Simulation summary

1. cubic TaAg₃Te₄(111) slab in No. 215, Ta-terminated, with 4 Te beneath, from the bulk band edges: hybrid DFT (HSE06) E_vac − E_CBM 2.63 eV
2. DyAgSe2 in P212121, (001) surface, ending in Se over DyAg, Se and Se: DFT (r2SCAN) (remark: 4f levels left out) mean in-plane tensile surface stress 0.3 N/m